Computed values

Compound  Space group  Case  Method  Remark  Surface energy γ [J/m²]  measured
ZrGeSb  P4/nmm  (101) surface, 13.8 Å film  MACE-MPA-0 (machine-learned potential)  -  1.05  -
cubic cobalt metal  Fm3̄m  (001) slab, 15.6 Å thick film  MEAM (force field)  -  2.11  Co (Fm-3m): mean surface energy 2.282 J/m² (high temperature, near melting point)
CaAg  Cmcm  (100) surface, 8.2 Å film  DFT-PBE  -  0.66  -
orthorhombic Cu₂AgPt  Pmm2  (110) slab, 4.4 Å thick film  DFT (r2SCAN)  -  1.35  -
metallic silver  -  (001) slab, 6.1 Å thick film  SCC-DFTB (tight binding)  -  1.25  Ag (Fm-3m): mean surface energy 1.14 J/m² (crystal-vapour)
LaCu2  P6/mmm  (11-20) surface, 6.4 Å film  DFT-PBEsol  -  1.31  -
orthorhombic Cu₂NiPt  Pmm2  (110) slab, 4.2 Å thick film  DFT-PBEsol  -  1.86  -
TiMoC2  R-3m  (11-20) surface, 7.6 Å film  WC  doubtful: it includes the strain energy of another functional's geometry  3.38  -